[DFT-PBE] Ni3In5Al (P3m1) (remark: doubtful: it includes the strain energy of another functional's geometry): formation energy from the elements = -0.07 eV/atom
[DFT-HSE06] cubic RbSnI3: computed minimum vertical band gap = 0.683 eV
[DFT-PBE] LaScAl2O6 (P4/mmm), P = 10 GPa: lattice constant a = 3.676 Å, c = 7.336 Å, mass density = 5.591 g/cc, average nearest-neighbor distance = 1.971 Å, shortest bond length from Sc to its first coordination sphere = 2.538 Å, longest Sc–X distance (X = first-shell neighbor) = 2.599 Å
[DFT-PBE] GaAlAs2 (P3m1), P3m1 chemical order, 17% hetero-pairs: atomic volume = 23.7 A^3/atom